Task: estimate the DFT-r2SCAN result for C12H18O7 [P-1].
Answer: r2SCAN gap without SOC 4.17 eV

Q: What does DFT-r2SCAN give for NaAgCeCl6 [P-31c]?
A: The r2SCAN gap without SOC is 0.82 eV.

Q: What does DFT-r2SCAN give for C15H19NO4S [P21]?
A: The r2SCAN gap without SOC is 4.11 eV.

Q: What does DFT-r2SCAN give for Ba1 F11 Hf2 Li1 [I4/m]?
A: The r2SCAN gap without SOC is 7.44 eV.